Simulation summary

Au5Sn (R32), Mn substituting for Au (next to 9 Au and 3 Sn), 1 in 20 / PBEsol+SOC / highest spin moment of any atom: 4.008 Bohr magnetons / largest absolute orbital contribution to an atom's magnetic moment: 0.010 Bohr magnetons
Zn₇CaO₈ (P3m1) / WC / formation energy from the elements: -1.70 eV atom⁻¹
(010)-oriented ZnAgNiLa₂ surface (P2₁/m), 4.5 Å slab / r2SCAN / electronic DOS in a window of about ±0.2 eV centered on the Fermi energy: 0.810 states/eV per atom
(11-20)-oriented VMnInF₆ surface (P312), 8.2 Å slab / HSE06 / valence band maximum below the vacuum level: 6.41 eV
Ti6In2N (P-3m1), (10-10) surface, 5.1 Å film / HSE12s / electronic DOS in a window of about ±0.2 eV centered on the Fermi energy: 0.930 states/eV per atom
MnLiPO₄ (Cmcm) / r2SCAN (remark: not the ground state) / a: 5.578 Å / b-axis length: 8.359 Å / unit-cell edge length c: 6.241 Å
Al₄Mo₃Nb (I4mm) / HSE06 / V/N: 15.6 Å3/atom
Al₅CuTi (R3m), neutral antisite copper on the aluminum sublattice (Cu_Al) (site 1 of 5), 28-atom supercell / optB88-vdW / electronic DOS in a window of about ±0.4 eV centered on the Fermi energy: 0.557 states/eV per atom
BiBa₂As₅ (Cm) / MACE-MPA-0 (machine-learned potential) / V/N: 29.9 Å3/atom
PdNa₂O₃ (C2/m), neutral interstitial lithium (Liᵢ), 36-atom supercell / DD-RSH-CAM / calculated widest gap in the density of states around E_F: 3.092 eV / calculated energy gap between occupied and unoccupied states: 3.092 eV / total spin magnetic moment of the cell: 1 Bohr magnetons / highest spin moment of any atom: 0.661 Bohr magnetons
SnCdGeO₅ (C2/c), neutral vacant oxygen site (Va_O) (site 1 of 3), 32-atom supercell, referenced to the pure elements / r2SCAN / E_f: 3.97 eV
K2NaInP2 (C2/c), Se substituting for P, 1 in 8 / MACE-MPA-0 (machine-learned potential) / ΔE_sub: -1.29 eV
(010)-oriented AlIn₂As₃ surface (Imm2), 12.6 Å slab / LDA (remark: doubtful: it includes the strain energy of another functional's geometry) / γ_surf: 0.66 J/m²
Ta2Pt9In (P4/mmm), neutral Ta-on-Pt antisite (site 4 of 4), 24-atom cell / PBEsol / electronic DOS in a window of about ±0.4 eV centered on the Fermi energy: 0.515 states/eV per atom
Y3Pd2Zn (P-3m1) / PBEsol / electronic DOS in a window of about ±0.4 eV centered on the Fermi energy: 0.682 states/eV per atom / arithmetic mean of the Voigt and Reuss shear moduli: 32.73 GPa / Hill Young's modulus E_H: 87.40 GPa / stiffness matrix element C11: 133.1 GPa / stiffness matrix element C12: 68.40 GPa / stiffness matrix element C13: 63.89 GPa
Al₅InAs₄Sb₂ (P3m1), tin dopant on an aluminum site (Sn_Al) (site 4 of 5), site fraction 1/20 / HSE06 / calculated energy gap between occupied and unoccupied states: 0.000 eV
Pd₂MgCaSi₂ (P-3m1) / PBEsol / electronic DOS in a window of about ±0.4 eV centered on the Fermi energy: 0.415 states/eV per atom
CaHgO2 (P63/mmc) / r2SCAN+D3(BJ)-ATM / electron effective mass: 0.59 m₀
ordered Zr₀.₂Ti₀.₈S₂ (P-3m1), neutral antisite sulfur on the titanium sublattice (S_Ti) (site 2 of 2), 45-atom supercell, referenced to the pure elements / HSE06+D3(BJ) (remark: doubtful: it includes the strain energy of another functional's geometry) / E_f: 5.66 eV
NiRhFeMo (I-4m2) / r2SCAN / calculated energy gap: 0.00 eV
(100)-oriented YB surface (Cmcm), 5.3 Å slab / HISS (remark: doubtful: it includes the strain energy of another functional's geometry) / γ_surf: 1.76 J/m²
Ga₅In₃TeSe₇ (P3m1) / r2SCANh (remark: doubtful) / calculated widest gap in the density of states around E_F: 0.610 eV
NiZr₄Si₄ (C2/m), neutral vacant silicon site (Va_Si) (10-fold site), 27-atom supercell / r2SCAN (remark: doubtful: the average over energy may be far from the value at the Fermi level itself, and can even change the other way) / electronic DOS in a window of about ±0.4 eV centered on the Fermi energy: 0.506 states/eV per atom
Mo₂SSe₂Te (Cm), isolated sheet, number of layers: 2 / rVV10 / cleaving energy: 0.45 J/m²
In7P4Sb3 (P1), neutral Sb-on-P antisite (site 4 of 4), 28-atom cell, from the pure elements / HSE06 (remark: doubtful: it includes the strain energy of another functional's geometry) / E_f: 0.25 eV
InScTe₂ (R3m), arsenic dopant on a tellurium site (As_Te) (site 1 of 2), site fraction 1/14 / r2SCAN+SOC (remark: doubtful: it includes the strain energy of another functional's geometry) / ΔE_sub: 0.69 eV
AmCl3 (P63/m), (0001) surface, 8.2 Å film / PBEsol+U / valence band maximum below the vacuum level: 7.07 eV
CaAu6Zn6 (P6/mmm) / r2SCAN / electronic DOS in a window of about ±0.4 eV centered on the Fermi energy: 0.324 states/eV per atom
AlAgTeSe (I2₁2₁2₁) / PET-MAD-S 1.6+D3(BJ) (machine-learned potential) / polycrystalline transverse sound velocity: 1.698 km/s / θ_D^el: 189.8 K
Ga₁₀RhIr₃Ba₂ (Cm) / MACE-MPA-0 (machine-learned potential) / V/N: 20.8 Å3/atom
(11-20)-oriented ordered InP₀.₇₅As₀.₂₅ surface (R3m), 10.5 Å slab / r2SCAN+D4 (remark: doubtful: it includes the strain energy of another functional's geometry) / γ_surf: 0.77 J/m²
GaZr₃Hf₃Sb₂ (P-62m) / HISS / calculated energy gap: 0.00 eV